{"compound": "zinc-blende aluminium arsenide", "space_group": "F-43m, No. 216", "system": "Al vacancy (VAl), μ_tot(q = -1) = 2 μB, μ_tot(q = -2) = 1 μB", "method": "DD-r²SCAN", "remark": "the spin is unsure; the carrier changes its orbital on the way; from an extrapolated curve; such barriers missed their lab check, and real ones can be far lower", "classical barrier for hole capture at charge state -2 (configuration-coordinate diagram) [eV]": 1.10}
{"compound": "wurtzite AlN", "space_group": "P63mc", "system": "C on Al's site, net spin 0 μB at charge +1 and 1 μB at charge 0", "method": "HSE06", "remark": "one vibration describes it poorly; from an extrapolated curve; such barriers missed their lab check, and real ones can be far lower", "Eb,n (classical, CC diagram, q = +1 before capture) [eV]": 0.14, "ΔEb for e⁻ capture (Marcus), initial charge state +1 [eV]": 0.01, "classical barrier for hole capture at charge state 0 (configuration-coordinate diagram) [eV]": 2.32, "nonradiative hole capture barrier in the Marcus approximation, charge state 0 before capture [eV]": 0.48}
{"compound": "cubic gallium monoarsenide", "system": "interstitial Ta (Ta_i), μ_tot(q = +1) = 2 μB, μ_tot(q = 0) = 1 μB", "method": "DD-r²SCAN", "remark": "the carrier changes its orbital on the way; such barriers missed their lab check, and real ones can be far lower", "Eb,n (classical, CC diagram, q = +1 before capture) [eV]": 0.02, "ΔEb for e⁻ capture (Marcus), initial charge state +1 [eV]": 0.02, "nonradiative hole capture barrier in the Marcus approximation, charge state 0 before capture [eV]": 1.49}
{"compound": "diamond-cubic Ge", "space_group": "Fd-3m", "system": "P on Ge's site next to Sb on Ge's site, net spin 1 μB at charge +1 and 0 μB at charge 0", "method": "HSE06", "remark": "one charge is never the lowest (negative U); it has rearranged away from the named sites; the pair isn't bound at some charges; one vibration describes it poorly; from an extrapolated curve; such barriers missed their lab check, and real ones can be far lower", "Eb,n (classical, CC diagram, q = +1 before capture) [eV]": 0.00, "ΔEb for e⁻ capture (Marcus), initial charge state +1 [eV]": 0.01, "nonradiative hole capture barrier in the Marcus approximation, charge state 0 before capture [eV]": 0.04}
{"compound": "monoclinic hafnium(IV) oxide", "system": "vacancy-vacancy pair (VO–VO), 4-fold Hf-coordinated O site (mean distance 2.20 Å) and 3-fold Hf-coordinated O site (mean distance 2.08 Å), total magnetic moment 1 μB for q = +1 and 0 μB for q = 0", "method": "HISS", "remark": "such barriers missed their lab check, and real ones can be far lower", "Eb,n (classical, CC diagram, q = +1 before capture) [eV]": 0.34, "ΔEb for e⁻ capture (Marcus), initial charge state +1 [eV]": 0.28}
{"compound": "monoclinic gallium sesquioxide", "system": "Ti-H pair (Ti_Ga–H_i), on Ga bonded to 6 O at 2.00 Å on average, magnetization 0 μB per cell at charge +2 and 1 μB per cell at charge +1, not the lowest-energy form at charge +1", "method": "HSE06", "remark": "the pair isn't bound at some charges; such barriers missed their lab check, and real ones can be far lower", "Eb,n (classical, CC diagram, q = +2 before capture) [eV]": 0.00, "ΔEb for e⁻ capture (Marcus), initial charge state +2 [eV]": 0.00}
{"compound": "alpha-gallium mononitride", "system": "Ge-Mn pair (GeGa–MnGa), μ_tot(q = +2) = 3 μB, μ_tot(q = +1) = 4 μB", "method": "HSE06", "remark": "the pair isn't bound at some charges; from an extrapolated curve; such barriers missed their lab check, and real ones can be far lower", "Eb,n (classical, CC diagram, q = +2 before capture) [eV]": 1.45}
{"compound": "monoclinic zirconium(IV) oxide", "system": "Au atom occupying a Zr lattice site (AuZr), spin-polarized, total moment 1 μB at charge state -2 and 0 μB at charge state -3, not the lowest-energy structure but a metastable one at charge state -3", "method": "HSE06", "remark": "the host also self-traps holes; from an extrapolated curve; such barriers missed their lab check, and real ones can be far lower", "classical barrier for hole capture at charge state -3 (configuration-coordinate diagram) [eV]": 1.36}
{"compound": "rutile germanium(IV) oxide", "space_group": "P42/mnm, No. 136", "system": "Ag atom occupying a Ge lattice site (AgGe), spin-polarized, total moment 0 μB at charge state +1 and 1 μB at charge state 0, not the lowest-energy structure but a metastable one at charge state +1", "method": "DD-r²SCAN", "remark": "from an extrapolated curve; such barriers missed their lab check, and real ones can be far lower", "Eb,n (classical, CC diagram, q = +1 before capture) [eV]": 1.86}
{"compound": "c-diindium trioxide", "system": "interstitial N (N_i), μ_tot(q = +1) = 2 μB, μ_tot(q = 0) = 1 μB", "method": "DD-r²SCAN", "remark": "such barriers missed their lab check, and real ones can be far lower", "Eb,n (classical, CC diagram, q = +1 before capture) [eV]": 0.06}
{"compound": "α-aluminum(III) oxide", "space_group": "R-3c, No. 167", "system": "vacancy-vacancy pair (VO–VO), μ_tot(q = +1) = 1 μB, μ_tot(q = 0) = 0 μB", "method": "r²SCAN", "remark": "such barriers missed their lab check, and real ones can be far lower", "Eb,n (classical, CC diagram, q = +1 before capture) [eV]": 1.42, "ΔEb for e⁻ capture (Marcus), initial charge state +1 [eV]": 1.26, "classical barrier for hole capture at charge state 0 (configuration-coordinate diagram) [eV]": 1.27, "nonradiative hole capture barrier in the Marcus approximation, charge state 0 before capture [eV]": 1.26}
{"compound": "beta-trisilicon tetranitride", "space_group": "P63/m, No. 176", "system": "C-Ti pair (CSi–TiSi), spin-polarized, total moment 0 μB at charge state -2 and 1 μB at charge state -3, not the lowest-energy structure but a metastable one at charge state -3", "method": "HISS", "remark": "the spin is unsure; such barriers missed their lab check, and real ones can be far lower", "Eb,n (classical, CC diagram, q = -2 before capture) [eV]": 0.10, "ΔEb for e⁻ capture (Marcus), initial charge state -2 [eV]": 0.10}